Computed values

* Dy$_{2}$NpN$_{4}$ (Pbam): DFT (r2SCAN) mean atomic volume 13.9 Å³/atom